Calculated properties

With HISS, we obtain for oxygen vacancy (V_O) close to the interface between amorphous Al2O3 and amorphous InGaZnO4 (layer: amorphous Al2O3, distance from interface 1: 5.1 Å, bonded atoms: 4 Al) (remark: one site in one model; one charge is only metastable; a nearby site is lower; a lower state of another sort isn't counted; a lower structure may be missing; the same calculation in HSE06 missed its lab check) an Et − Ev (+2/+1), a-InGaZnO4 of 4.19 eV and an Et − Ev (+2/0), a-InGaZnO4 of 4.12 eV.